RPBE on r2SCAN geometries gives slip by 1/2[1-11] on (110) in WSi2 (I4/mmm) (between atomic planes 2.29 Å apart, under 2% compressive biaxial strain in the plane) (remark: not checked against measurements) an unstable SFE with both in-plane and out-of-plane relaxation of 1986 mJ/m². PBEsol on r2SCAN geometries predicts that slip by 1/2[1-10] on (111) in CdTe (F-43m) (in the shuffle set, with 2×10²⁰ free electrons per cm³) (remark: not checked against measurements) has an unstable SFE with both in-plane and out-of-plane relaxation of 367 mJ/m².